Compound & Space group & Method & Result \\
\hline
Ge3RhV12 & Pmmm & r2SCAN meta-GGA & permittivity at 633 nm (ε1) -5.9; permittivity at 633 nm (ε2) 32 \\
Al4TaV2 & I4/mmm & r2SCAN meta-GGA & electrons per atom (filled shells, Ta 5d) 4.2; band centre from the Fermi level (filled shells, Ta 5d) -1.87 eV; electrons per atom (filled shells, V 3d) 4.0; band centre from the Fermi level (filled shells, V 3d) -1.80 eV; electrons per atom (filled shells, Al 3p) 2.3; band centre from the Fermi level (filled shells, Al 3p) -3.49 eV \\
Bi4CuLa2 & P-4m2 & r²SCAN+rVV10 & interband ε2 (0.5 eV) 41; interband ε2 (0.75 eV) 31; interband ε2 (1 eV) 19; interband ε2 (1.25 eV) 11; interband ε2 (1.5 eV) 7.9; interband ε2 (2 eV) 11 \\
Ni4Si4Sr3 & Immm & r2SCAN meta-GGA & mean Bader basin volume (Sr) 17.7 Å³; mean Bader basin volume (Ni) 17.7 Å³; mean Bader basin volume (Si) 20.8 Å³ \\